DFT results

compound & space group & theory & result \\
\hline
CaIn$_{2}$CrF$_{6}$ & #59 & r2SCAN+U & average Ca Bader charge 1.68 e; average In Bader charge 0.90 e; average Cr Bader charge 1.59 e; average F Bader charge -0.84 e \\
Hf$_{2}$Al$_{3}$Ge$_{3}$ & #115 & DFT (r2SCAN) & average Hf Bader charge 1.24 e; average Al Bader charge 0.51 e; average Ge Bader charge -1.33 e \\
CaPt$_{4}$B & #191 & DFT (r2SCAN) & average Ca Bader charge 1.48 e; average Pt Bader charge -0.46 e; average B Bader charge 0.37 e \\
Cs2Ac2PaSe6 & C2/m & r2SCAN+rVV10 & average Cs Bader charge 0.80 e; average Ac Bader charge 2.00 e; average Pa Bader charge 2.13 e; average Se Bader charge -1.29 e \\
Tl5Te2Cl & I4/mcm & r2SCAN+rVV10 & average Tl Bader charge 0.44 e; average Te Bader charge -0.73 e; average Cl Bader charge -0.75 e \\
Ag$_{2}$ZnGa$_{2}$ & #36 & DFT (r2SCAN) & average Ag Bader charge -0.21 e; average Zn Bader charge 0.23 e; average Ga Bader charge 0.09 e \\
ScMg$_{3}$Pd$_{6}$ & #11 & DFT (r2SCAN) & average Sc Bader charge 1.64 e; average Mg Bader charge 1.58 e; average Pd Bader charge -1.06 e \\
Mg$_{30}$MnCrO$_{32}$ & #123 & r2SCAN+U & average Mg Bader charge 1.74 e; average Mn Bader charge 1.46 e; average Cr Bader charge 1.41 e; average O Bader charge -1.72 e \\
Cs2ZnSiS4 & Fddd & r2SCAN+rVV10 & average Cs Bader charge 0.84 e; average Zn Bader charge 0.91 e; average Si Bader charge 2.69 e; average S Bader charge -1.32 e \\
Ca$_{2}$Ni$_{16}$Ga & #160 & DFT (r2SCAN) & average Ca Bader charge 1.37 e; average Ni Bader charge -0.20 e; average Ga Bader charge 0.43 e \\
RbAu3Ga2 & Pnma & DFT (r2SCAN) & average Rb Bader charge 0.78 e; average Au Bader charge -0.65 e; average Ga Bader charge 0.58 e \\
C$_{3}$H$_{10}$Cl$_{2}$N$_{2}$O$_{4}$ & #2 & r2SCAN+rVV10 & average C Bader charge 0.27 e; average H Bader charge 0.18 e; average O Bader charge -1.06 e; average N Bader charge -0.73 e; average Cl Bader charge 1.54 e \\
Ba$_{2}$RuPtP & #129 & r2SCAN+rVV10 & average Ba Bader charge 1.19 e; average Ru Bader charge -0.16 e; average Pt Bader charge -1.47 e; average P Bader charge -0.75 e \\
Mg$_{2}$CuAuAs$_{2}$ & #6 & DFT (r2SCAN) & average Mg Bader charge 1.64 e; average Cu Bader charge -0.44 e; average Au Bader charge -1.14 e; average As Bader charge -0.85 e \\
TlPb$_{2}$Cl$_{6}$ & #136 & r2SCAN+rVV10 & average Tl Bader charge 1.05 e; average Pb Bader charge 1.36 e; average Cl Bader charge -0.63 e \\
MgPt7 & Fm-3m & DFT (r2SCAN) & average Mg Bader charge 1.67 e; average Pt Bader charge -0.24 e \\
Hf$_{2}$MnAg & #123 & DFT (r2SCAN) & average Hf Bader charge 1.18 e; average Mn Bader charge -1.32 e; average Ag Bader charge -1.05 e \\
Li$_{2}$SrCrN$_{3}$ & #61 & DFT (r2SCAN) & average Li Bader charge 0.87 e; average Sr Bader charge 1.50 e; average Cr Bader charge 1.59 e; average N Bader charge -1.61 e \\
Pr$_{2}$SnS$_{5}$ & #55 & DFT (r2SCAN) & average Pr Bader charge 1.98 e; average Sn Bader charge 1.68 e; average S Bader charge -1.13 e \\
Mg$_{2}$NiRh & #225 & DFT (r2SCAN) & average Mg Bader charge 1.57 e; average Ni Bader charge -1.12 e; average Rh Bader charge -2.02 e \\
CuTi3V2(PO4)6 & P1 & r2SCAN+U & average Cu Bader charge 1.38 e; average Ti Bader charge 2.47 e; average V Bader charge 1.66 e; average P Bader charge 3.90 e; average O Bader charge -1.48 e \\
HfAl$_{2}$Si & #63 & DFT (r2SCAN) & average Hf Bader charge 1.20 e; average Al Bader charge 0.87 e; average Si Bader charge -2.93 e \\
FrLa(SeO$_{4}$)$_{2}$ & #147 & DFT (r2SCAN) & average Fr Bader charge 0.94 e; average La Bader charge 2.34 e; average Se Bader charge 3.00 e; average O Bader charge -1.16 e \\
Mn$_{2}$FeGeC & #12 & DFT (r2SCAN) & average Mn Bader charge 0.82 e; average Fe Bader charge 0.58 e; average Ge Bader charge -0.63 e; average C Bader charge -1.59 e \\